r2SCAN on r2SCAN+rVV10 geometries predicts that a C atom (in C6H15InN; bonded to 2 H, C and In) of reacted (3-dimethylaminopropyl)dimethylindium (split into C6H15InN (on O) and CH3 (on In)) on bare non-crystalline InGaZnO4 (adsorption density 0.86 nm⁻²) (remark: one small patch, and a learned potential made the glass; other products may be lower) has a Bader charge of C (ground state) of -0.34 e, a Bader charge of C (with the core hole, counting its charge) of -1.16 e and an adsorbate's gain of Bader electrons with the core hole (which overstates the charge transfer) of 0.12. rev-vdW-DF2 predicts that HF on F-precovered Mo(110) (10.7 F/nm²) (cell cross-section 1.12 nm^2) (remark: an adsorbed state may be short-lived; the layer has a lower arrangement that the search missed) has a net Bader charge on the adsorbate of -0.01 e, a work function change on adsorption of -0.10 eV and a highest harmonic wavenumber of the adsorbate of 2616 cm-1. harmonic transition-state theory on rev-vdW-DF2 predicts that the H-transfer step from adsorbed CoH(PF3) to the Co(0001) surface, CoH(PF3)* → Co(PF3)* + H* (remark: this method missed its lab check on barriers; a ligand is bound by another atom than usual) has a log10 of the forward rate constant in s⁻¹ (200 °C) of 12.5, a log10 of the forward rate constant in s⁻¹ (300 °C) of 12.6 and a log10 of the forward rate constant in s⁻¹ (400 °C) of 12.7. DFT (r2SCAN) predicts that an O atom (bonded to 2 In and 1 Ga; 3.67 Å from the defect) at an O vacancy (charge 0; the missing O was bonded to 4 In; nearest metals In at 1.8 Å, In at 2.2 Å, In at 2.3 Å, In at 2.4 Å and Ga at 3.6 Å) in amorphous In-Ga oxide (In:Ga = 3:1) (remark: not checked against measurements; a learned potential made the glass; with the core hole its sign may differ) has an initial-state O 1s binding-energy shift (relative to its element's mean in the defect-free film) of 0.40 eV and an initial-state O 1s binding-energy shift (relative to the same atom without the defect) of 0.46 eV. RPBE predicts that migration of the Ag_Ti–V_Ti pair in δ-TiN (path: the lowest for long-range travel) (remark: not checked against measurements) has a migration barrier of 3.06 eV. LC-ωPBE-D3(BJ)/SMD//B3LYP-D4 predicts that NH3 attack on a Si(OH)F2-OSiH3 cluster representing SiO2 with Si–O bond rupture in aqueous medium (with 3 extra explicit water molecules and 1 M etchant, via an associative route) (remark: this method missed its lab check) has a Gibbs energy of the third intermediate relative to the separated reactants (adduct, 25 °C) of 42.8 kJ/mol, a Gibbs energy of the fourth transition state relative to the separated reactants (Si-O breaks, 25 °C) of 46.7 kJ/mol and a Gibbs energy of the product complex relative to the separated reactants (25 °C) of 16.2 kJ/mol. r2SCAN + T-matrix and Boltzmann transport predicts that the point defect N_O in periclase (MgO) (net charge -1 per defect, number density 1 x 10^20/cm^3, scattering by free charge carriers excluded) (remark: this method missed its lab check on dopants that give free carriers; the defect's scattering is probably a little low) has a lattice thermal conductivity at 300 K (free paths limited by boundaries to 20 nm) of 18.6 W/(m K), a lattice thermal conductivity at 300 K (free paths limited by boundaries to 100 nm) of 30.9 W/(m K) and a lattice thermal conductivity at 300 K (free paths limited by boundaries to 1000 nm) of 42.4 W/(m K). r2SCAN+rVV10 gives the reaction AsH2C(CH3)3(g) → AsHC(CH3)3* + H* (dissociative adsorption) at the two atoms of the upper terrace's last dimer (bare Si and bare Si) on otherwise H-covered Si(001)-2×1 with rebonded SB steps (4.73 nm² cell) (remark: this method missed its lab check on barriers) an activation barrier (from the adsorbed state) of 0.47 eV, a transition-state energy (relative to the separated reactants) of -0.71 eV and a reverse barrier of 1.89 eV. optB88-vdW//rev-vdW-DF2 predicts that N2 on (010)-oriented ScSi with a mixed Sc/Si terminating layer (crystal axes chosen so that c < a < b) (remark: the same calculation in rev-vdW-DF2 missed its lab check on binding energies) has a harmonic free energy of adsorption at 10 Pa (200 °C) of 0.32 eV, a harmonic free energy of adsorption at 10 Pa (300 °C) of 0.55 eV and a harmonic free energy of adsorption at 10 Pa (400 °C) of 0.78 eV. ωB97M-V//PBE0-D3(BJ) gives the gas-phase reaction GeCl3(NMe2) → GeHCl3 + MeN=CH2 (remark: not checked against measurements) a reaction enthalpy at 298 K of 117.6 kJ/mol, a Gibbs energy of reaction at 298 K and 1 bar of 69 kJ/mol, a Gibbs energy of reaction at 500 K and 1 bar of 34 kJ/mol and a Gibbs energy of reaction at 700 K and 1 bar of -1 kJ/mol. DFT (r2SCAN) predicts that the substitutional Ru-F pair (both on Cu sites) in Cu (Fm-3m, No. 225) (supercell of 108 sites, pair distance 2.26 Å, ideal sites 2.53 Å apart, 2 shared host neighbours) has a shortest F-Cu distance of 2.27 Å and a displacement of F off the lattice site of 0.36 Å. PBE0-D3(BJ)//ωB97X-D3(BJ) gives the gas-phase dissociative ionization e⁻ + IrMe(CO)4 → Ir(CO)4⁺ + CH3 + 2 e⁻ (remark: not checked against measurements) a thermochemical threshold energy at 0 K of 9.20 eV. HSE06 on r2SCAN geometries predicts that a Ga atom (neighbours O at 1.88, 1.89, 1.94, 1.98 and 1.99 Å; nearest metal Ga at 2.80 Å; 2.9 Å from the defect) at interstitial H (charge 0; as H on metal; nearest metals Ga at 2.1 Å, Ga at 2.2 Å, Ga at 2.9 Å, Ga at 2.9 Å and In at 3.1 Å) in amorphous oxide of In and Ga in the atomic ratio 1:5 (remark: a learned potential made the glass; the structure isn't a minimum in HSE06; this form is never the stable one in HSE06) has a net s spin on the atom (in its PAW sphere) of -0.001 electrons, a net p spin on the atom (in its PAW sphere) of -0.002 electrons and a net d spin on the atom (in its PAW sphere) of 0.001 electrons. transition-state theory on r2SCAN+rVV10 predicts that the reaction N-H* + Ge2H6 → N-GeH2(GeH3)* + H2 on a-Si2N2O with mixed termination (1.7 NH2 + 3.4 OH + 3.4 NH per nm²) (1.18 nm² periodic slab, gas held at 10 Pa) (remark: this method missed its lab check on sticking probabilities; its edge-sharing tetrahedra may be unusually reactive; one patch of a glass that a learned potential made; the slab has a lower form; with estimated vibrations) has a log10 of the prefactor of the reaction from the adsorbed state in s⁻¹ (250 °C) of 11.1 and a log10 of the rate constant of the reaction from the adsorbed state in s⁻¹ (250 °C) of -5.9. hybrid DFT (HSE06) gives the point defect Ag_Y in orthorhombic YF3 (Pnma, No. 62) (remark: this charge state isn't settled) a distance from the Ag atom to its nearest neighbour, F (charge 0) of 2.03 Å, a displacement of the Ag atom from the lattice site (charge 0) of 0.41 Å, a distance from the Ag atom to its nearest neighbour, F (charge -1) of 2.13 Å, a displacement of the Ag atom from the lattice site (charge -1) of 0.47 Å, a distance from the Ag atom to its nearest neighbour, F (charge -2) of 2.42 Å and a displacement of the Ag atom from the lattice site (charge -2) of 0.09 Å. hybrid DFT (HSE06) predicts that the (H_i + C_As) complex in zinc blende BAs (ground-state structure at each charge state q) (remark: not checked against measurements) has a lowest principal value of the elastic dipole (positive if it expands the crystal) (charge -1, Fermi level at the valence band top) of -13.9 eV, a middle principal value of the elastic dipole (positive if it expands the crystal) (charge -1, Fermi level at the valence band top) of -13.9 eV and a highest principal value of the elastic dipole (positive if it expands the crystal) (charge -1, Fermi level at the valence band top) of 8.3 eV. PBE0-D3(BJ)/SMD//B3LYP-D4 predicts that the aqueous cleavage of the Si-O bond of Si(CH3)2(OH)-OSi(OH)3 (a cluster model of a low-k organosilicate) by HF (3 further explicit waters, etchant at 1 mol/L, associative path) (remark: this method missed its lab check) has a Gibbs energy of the reactant complex relative to the separated reactants (25 °C) of 5.4 kJ/mol, a Gibbs energy of the first transition state relative to the separated reactants (Si-F forms, 25 °C) of 84.6 kJ/mol, a Gibbs energy of the intermediate relative to the separated reactants (adduct, 25 °C) of 69.8 kJ/mol, a Gibbs energy of the second transition state relative to the separated reactants (Si-O breaks and H transfer, 25 °C) of 78.0 kJ/mol and a Gibbs energy of the product complex relative to the separated reactants (25 °C) of 5.8 kJ/mol. r2SCAN+rVV10 on rev-vdW-DF2 geometries predicts that an ordered monolayer of the aminosilane C15H35NSi (O-H* + R-SiMe2(NMe2) → O-SiMe2R* + HNMe2, R = undecyl) on surface-hydroxylated alpha-Al2O3(0001) with bridged OH groups at an areal density of 15.3 nm⁻² (2.56 molecules/nm², 2 per cell) (remark: not checked against measurements) has a reaction energy per molecule (from the uncoated surface and the gas, negative if favourable) of -1.08 eV. ωB97M-V/SMD//B3LYP-D4 predicts that the aqueous cleavage of the Si-O bond of SiH2(OH)-OSiH3 (a cluster model of hydrogen silsesquioxane) by HF (3 further explicit waters, etchant at 1 mol/L, associative path) (remark: this method missed its lab check; in ωB97M-V/SMD it lies below a neighboring minimum, so is no barrier from that side) has a Gibbs energy of the second transition state relative to the separated reactants (H transfer, 25 °C) of 33.7 kJ/mol and a Gibbs energy of the third transition state relative to the separated reactants (Si-O breaks, 25 °C) of 29.5 kJ/mol. scalar-relativistic MP2 gives an isolated pair of neutral Ar and In atoms (lowest electronic state found, relative to the separate atoms) (remark: not checked against measurements) an interaction energy (0.3 Å apart) of 6178.8 eV, an interaction energy (0.35 Å apart) of 4201.7 eV, an interaction energy (0.4 Å apart) of 2945.4 eV, an interaction energy (0.45 Å apart) of 2136.5 eV, an interaction energy (0.5 Å apart) of 1592.9 eV and an interaction energy (0.6 Å apart) of 941.5 eV. ωB97X-D3(BJ) predicts that the gas-phase ligand exchange Pt(MeCp)(CH3)3 + SiH2I2 → Pt(MeCp)(CH3)2I + SiH2ICH3 has a Pt-I distance (new bond in the first product) of 2.59 Å, a Pt-I Mayer bond order (new bond in the first product) of 0.82 and a Hirshfeld charge on the Pt in the first product of 0.45 e. scalar-relativistic r2SCAN predicts that an isolated neutral P–As atom pair (for the lowest state found, signed by the polarity of the arsenic end) has a dipole moment (1.1 Å apart) of 0.16 D, a dipole moment (1.2 Å apart) of -0.01 D, a dipole moment (1.3 Å apart) of -0.05 D, a dipole moment (1.4 Å apart) of -0.01 D, a dipole moment (1.5 Å apart) of 0.08 D and a dipole moment (1.6 Å apart) of 0.17 D. r2SCAN-D4//PBE0-D3(BJ) predicts that the gas-phase reaction [Ba(NMe2)2]2 → 2 Ba(NMe2)2 (remark: not checked against measurements) has a dissociation enthalpy at 298 K of 209.0 kJ/mol. r2SCAN-D4//ωB97X-D3(BJ) predicts that the gas-phase dissociation GeH2(PH3) → GeH2 + PH3 (remark: not checked against measurements) has a bond dissociation energy at 0 K of 1.04 eV. optB88-vdW//rev-vdW-DF2 predicts that Rh(C2H4)2Cp adsorbed on Rh(111) precovered with 1.9 (Cp) per nm² (1.57 nm² cell) (remark: the same calculation in rev-vdW-DF2 missed its lab check on clean surfaces) has a formation energy (against Rh(C2H4)2Cp(g)) of -1.04 eV and a change in adsorption energy from the clean surface (positive if weaker) of 0.34 eV. DFT-PBEsol predicts that ML GeS (structure type: SnS) (at +2% strain along the armchair axis with the other axis held, in a form with the polar displacement turned along the zigzag axis, on the polar form's lattice) (remark: not checked against measurements) has an energy relative to the polar form of 140.67 meV per 4-atom cell. RPBE//rev-vdW-DF2 predicts that SiFCH3(a) → CH3(a) + SiF(a) at the Si-terminated NbSi2(10-12) surface has an activation barrier from the adsorbed reactant of 1.11 eV. transition-state theory on rev-vdW-DF2//r2SCAN+rVV10 gives H2O adsorbed on a full inhibitor layer of chlorotrimethylsilane (bound by SiMe3Cl + H* → SiC3H9* + HCl; 2.5 per nm²) on a-HfO2 with a surface OH coverage of 6.7 per nm² (1.19 nm² periodic slab, gas held at 10 Pa) (remark: r2SCAN+rVV10 missed its lab check on layers' densities and losses; one patch of a glass that a learned potential made) a log10 of the equilibrium fractional coverage by the intact molecule, ignoring reactions (250 °C) of -4.6. ωB97X-D3(BJ) predicts that gaseous TaBr2⁻ (triplet, anion of: tantalum dibromide) (remark: a ground state's spin is unsure) has a Hirshfeld charge on the Ta atom of -0.32 e, a Hirshfeld charge on each Br atom of -0.34 e, a Hirshfeld spin population on the Ta atom of 1.95 and a Hirshfeld spin population on each Br atom of 0.03. r2SCAN molecular dynamics predicts that a recoiling As atom in GaAs (F-43m) (bonded to 4 Ga, 144-atom cell at 0 K, kicked along [1 0.08 0.09], 55° from pointing at a bonded neighbour, on a line that passes 1.5 Å from the Ga atom 4.5 Å ahead) (remark: not checked against measurements; from the kinematics of one head-on collision with a free atom) has a minimum Xe ion energy to give the threshold recoil (for any lasting damage) of 14.8 eV and a minimum electron energy to give the threshold recoil (for any lasting damage) of 349 keV. DFT (r2SCAN) gives an unsupported 1.79-nm-thick nanosheet with (100) faces, made of NiSi (Pnma, No. 62) (28-atomic-layer slab, Si-terminated on both sides, unrelaxed spacing of 0.87 Å to the subsurface Ni layer) (remark: this method missed its lab check on elements' work functions) a work function of 4.93 eV. HSE06 on r2SCAN+rVV10 geometries predicts that Al0.67Sc0.33N:Ga (50 cat%), layered hexagonal structure with the layers fixed flat (stress-free, Ga24Sc16Al8N48 SQS supercell, one configuration) (remark: this method missed its lab check) has a calculated band gap (counting any defect levels) of 3.04 eV.